Simulation summary

an isolated pair of neutral Os and Pt atoms, lowest electronic state found, relative to the separate atoms by scalar-relativistic CCSD(T) (remark: not checked against measurements; lacks spin-orbit coupling, which matters here) -> energy relative to the separated atoms at R = 1.8 Å 2.881 eV
isolated Sn⁰–Re⁰ atom pair, lowest-lying state found, measured from the free-atom dissociation limit by scalar-relativistic LDA (remark: not checked against measurements) -> energy relative to the separated atoms at R = 0.9 Å 449.4 eV, energy relative to the separated atoms at R = 1 Å 282.6 eV
isolated I⁰–Lu⁰ atom pair, lowest-lying state found, measured from the free-atom dissociation limit by scalar-relativistic PBE0 (remark: not checked against measurements) -> energy relative to the separated atoms at R = 0.9 Å 451.6 eV, energy relative to the separated atoms at R = 1 Å 291.5 eV, energy relative to the separated atoms at R = 1.1 Å 192.6 eV, energy relative to the separated atoms at R = 1.2 Å 128.4 eV, energy relative to the separated atoms at R = 1.3 Å 86.58 eV, energy relative to the separated atoms at R = 1.4 Å 59.33 eV
isolated Mn⁰–W⁰ atom pair, lowest-lying state found, measured from the free-atom dissociation limit by scalar-relativistic r2SCAN (remark: not checked against measurements) -> energy relative to the separated atoms at R = 0.3 Å 10177.3 eV, energy relative to the separated atoms at R = 0.35 Å 6760.0 eV, energy relative to the separated atoms at R = 0.4 Å 4579.5 eV, energy relative to the separated atoms at R = 0.45 Å 3183.2 eV, energy relative to the separated atoms at R = 0.5 Å 2274.9 eV, energy relative to the separated atoms at R = 0.6 Å 1227.4 eV
an isolated pair of neutral H and As atoms, lowest electronic state found, relative to the separate atoms by scalar-relativistic Hartree-Fock (remark: not checked against measurements) -> energy relative to the separated atoms at R = 0.05 Å 6444.0 eV, energy relative to the separated atoms at R = 0.07 Å 4044.0 eV, energy relative to the separated atoms at R = 0.1 Å 2377.1 eV, energy relative to the separated atoms at R = 0.125 Å 1663.5 eV, energy relative to the separated atoms at R = 0.15 Å 1216.2 eV, energy relative to the separated atoms at R = 0.2 Å 700.1 eV
an isolated pair of neutral Co and Rb atoms, lowest electronic state found, relative to the separate atoms by scalar-relativistic CCSD(T) (remark: not checked against measurements) -> energy relative to the separated atoms at R = 2.4 Å -0.207 eV
isolated Fe⁰–Cd⁰ atom pair, lowest-lying state found, measured from the free-atom dissociation limit by scalar-relativistic r2SCAN (remark: not checked against measurements) -> energy relative to the separated atoms at R = 1.3 Å 40.98 eV, energy relative to the separated atoms at R = 1.4 Å 27.25 eV, energy relative to the separated atoms at R = 1.5 Å 17.96 eV, energy relative to the separated atoms at R = 1.6 Å 11.73 eV, energy relative to the separated atoms at R = 1.8 Å 4.646 eV, energy relative to the separated atoms at R = 2 Å 1.515 eV
isolated Be⁰–Lu⁰ atom pair, lowest-lying state found, measured from the free-atom dissociation limit by scalar-relativistic MP2 (remark: not checked against measurements) -> energy relative to the separated atoms at R = 0.15 Å 8510.8 eV, energy relative to the separated atoms at R = 0.2 Å 4699.6 eV, energy relative to the separated atoms at R = 0.25 Å 2838.7 eV, energy relative to the separated atoms at R = 0.3 Å 1842.6 eV, energy relative to the separated atoms at R = 0.35 Å 1253.3 eV, energy relative to the separated atoms at R = 0.4 Å 875.6 eV
an isolated pair of neutral Ti and Se atoms, lowest electronic state found, relative to the separate atoms by scalar-relativistic LDA (remark: not checked against measurements) -> energy relative to the separated atoms at R = 1.2 Å 43.16 eV, energy relative to the separated atoms at R = 1.3 Å 26.95 eV, energy relative to the separated atoms at R = 1.4 Å 15.67 eV, energy relative to the separated atoms at R = 1.5 Å 7.758 eV, energy relative to the separated atoms at R = 1.6 Å 2.530 eV, energy relative to the separated atoms at R = 1.8 Å -3.223 eV
isolated Mg⁰–Si⁰ atom pair, lowest-lying state found, measured from the free-atom dissociation limit by scalar-relativistic LDA (remark: not checked against measurements) -> energy relative to the separated atoms at R = 0.35 Å 1104.3 eV, energy relative to the separated atoms at R = 0.4 Å 805.6 eV, energy relative to the separated atoms at R = 0.45 Å 614.1 eV, energy relative to the separated atoms at R = 0.5 Å 485.2 eV, energy relative to the separated atoms at R = 0.6 Å 285.0 eV, energy relative to the separated atoms at R = 0.7 Å 166.6 eV
isolated Cu⁰–Mo⁰ atom pair, lowest-lying state found, measured from the free-atom dissociation limit by scalar-relativistic PBE0 (remark: not checked against measurements) -> energy relative to the separated atoms at R = 1.3 Å 29.85 eV, energy relative to the separated atoms at R = 1.4 Å 19.00 eV, energy relative to the separated atoms at R = 1.5 Å 11.90 eV, energy relative to the separated atoms at R = 1.6 Å 7.244 eV, energy relative to the separated atoms at R = 1.8 Å 2.130 eV, energy relative to the separated atoms at R = 2 Å -0.119 eV
isolated N⁰–Fe⁰ atom pair, lowest-lying state found, measured from the free-atom dissociation limit by scalar-relativistic PBE0 (remark: not checked against measurements) -> energy relative to the separated atoms at R = 0.4 Å 746.2 eV, energy relative to the separated atoms at R = 0.45 Å 537.5 eV, energy relative to the separated atoms at R = 0.5 Å 385.5 eV, energy relative to the separated atoms at R = 0.6 Å 195.0 eV, energy relative to the separated atoms at R = 0.7 Å 100.6 eV, energy relative to the separated atoms at R = 0.8 Å 53.17 eV